Simulation summary

When orthorhombic ZrTa3Al2 [Fmm2, orthorhombic] is calculated with DFT (r2SCAN), the formation energy is -0.23 eV/atom. We ran DFT (r2SCAN) on orthorhombic Rb2Li2CaZnSe4 [C222, orthorhombic] and found that its formation energy is -1.44 eV/atom. When tetragonal TiNiGa [I4mm, tetragonal] is calculated with hybrid DFT (HSE06), the formation energy is -0.44 eV/atom. We ran vdW-DF-C09 on rhombohedral WMoS4 [R3m, rhombohedral] and found that its formation energy is -1.14 eV/atom. We ran DFT (PBEsol) on rhombohedral Ba2ScBiO6 [R-3, rhombohedral] and found that its formation energy is -2.52 eV/atom. We ran DFT (LDA) on monoclinic Rb4AuBr2Cl [P2/m, monoclinic] and found that its formation energy is -1.68 eV/atom. We ran vdW-DF3-opt2 on orthorhombic Al3NPAs [Imm2, orthorhombic] and found that its formation energy is -0.64 eV/atom. When monoclinic Ga6P3NSb2 [Cm, monoclinic] is calculated with DFT (PBEsol), the formation energy is -0.16 eV/atom. When orthorhombic SnGeSi [Imm2, orthorhombic] is calculated with DFT (r2SCAN), the formation energy is 0.53 eV/atom. We ran PET-OMat-S (machine-learned potential) on tetragonal Hf2PdNi3Al2 [P-4m2, tetragonal] and found that its formation energy is -0.66 eV/atom. When Mg3Pt2ZnSi2 [P3m1] is calculated with rVV10, the formation energy is -0.49 eV/atom. When monoclinic CdHgZn2TeSe3 [Cm, monoclinic] is calculated with DFT (PBEsol), the formation energy is -0.45 eV/atom. When tetragonal InAgCu2Sn8 [I4/mmm, tetragonal] is calculated with TM (remark: doubtful: it includes the strain energy of another functional's geometry), the formation energy is 0.02 eV/atom. When TiTaWAl [F-43m] is calculated with DFT (r2SCAN), the formation energy is -0.22 eV/atom. When hexagonal YAgGa [P63/mmc, hexagonal] is calculated with DFT (LDA), the formation energy is -0.57 eV/atom. We ran PET-OMAD-S (machine-learned potential) on cubic KNa7Se4 [P-43m, cubic] and found that its formation energy is -1.03 eV/atom. When monoclinic MgHgO2 [C2/c, monoclinic] is calculated with hybrid DFT (HSE06) (remark: doubtful: it includes the strain energy of another functional's geometry), the formation energy is -1.48 eV/atom. When cubic Ba3PCl3 [Pm-3m, cubic] is calculated with DFT (PBEsol), the formation energy is -2.07 eV/atom. We ran DFT (PBEsol) on In4GaAsP4 [Imm2] and found that its formation energy is -0.22 eV/atom. We ran SCAN+rVV10 on rhombohedral Ga3Al2As2Sb3 [R3m, rhombohedral] and found that its formation energy is -0.27 eV/atom. When ScTaO4 [I41/amd] is calculated with hybrid DFT (HSE06), the formation energy is -3.16 eV/atom. We ran DFT (LDA) on trigonal LaY2LuO6 [P3m1, trigonal] and found that its formation energy is -3.82 eV/atom. We ran DFT (LDA) on orthorhombic Ag2HgSiO4 [Pmn21, orthorhombic] (remark: doubtful: it includes the strain energy of another functional's geometry) and found that its formation energy is -1.29 eV/atom. We ran r2SCAN+D3(BJ)-ATM on Zn5S3Te2 [R3m] (remark: doubtful: it includes the strain energy of another functional's geometry) and found that its formation energy is -0.76 eV/atom.